Simulation summary

* triclinic MgSeTe5Zn5 [P1], point defect Hg(Zn) (site 1 of 5), 1 of 10 replaced: DFT-LDA (remark: doubtful: it includes the strain energy of another functional's geometry) ΔE_sub 0.5 eV
* thortveitite-type Ge2O7Sc2, point defect Ru(Ge), 1 of 6 replaced: SevenNet-l3i5 (machine-learned potential) ΔE_sub 3.9 eV